## Sc₄AsTe₄ (C2/m)
r2SCAN+rVV10 results
B0: 55 GPa

## Pd₂YSrP₂ (P3̄m1)
r²SCAN results
B0: 98 GPa